Computed values

Crystal; System; Theory; Remark; Result
SiO2 on Si(111); "Si atom (bonded to 1 H at 1.50 Å, 1 O at 1.75 Å and 3 Si at 2.35 to 2.54 Å; bonded to the added H; 0.4 Å into the Si from the interface) at interstitial H (charge -1; 0.6 Å into the amorphous SiO2 from the interface) in a stack"; PBEsol ΔSCF on HSE06 geometries; "atoms' shifts narrowly missed their lab check; one small model of the interface; the frozen core made Si's shifts 12% too large in test molecules"; "ΔBE(Si 2p) vs. the interior mean of defect-free Si 0.04 eV; initial-state contribution to the Si 2p core-level shift relative to the mean line position inside the defect-free Si -0.31 eV; total minus initial-state Si 2p binding energy shift, both relative to the interior average of the defect-free Si 0.35 eV"
Si; Mo interstitial defect, charge 0, atom: Si with 4 Si at 2.33 to 2.40 Å and 1 Mo at 2.43 Å, 2.4 Å from the defect; r2SCAN ΔSCF; "such values missed their lab check; one k-point can split like atoms by about 0.3 eV; the frozen core may make Si's shifts 10 to 20% too large"; "Si 2p core-level shift (CLS) referenced to the ideal bulk crystal 0.28 eV; initial-state contribution to the Si 2p core-level shift relative to the perfect crystal 0.40 eV; final-state contribution to the Si 2p core-level shift relative to the perfect crystal -0.12 eV"
SiO₂ film on (11̄00)-oriented 4H-SiC; "Si atom (bonded to 4 C at 1.79 to 1.94 Å; 1.8 Å from the defect's centre; 1.1 Å into the 4H-SiC from the interface) at a C dangling bond (backed by three Si) (charge -1; 1.2 Å into the 4H-SiC from the interface) in a stack"; HSE06 ΔSCF; "atoms' shifts narrowly missed their lab check; one small model of the interface; the frozen core made Si's shifts 12% too large in test molecules"; Si 2p CLS vs. the mean BE inside defect-free 4H-SiC -0.87 eV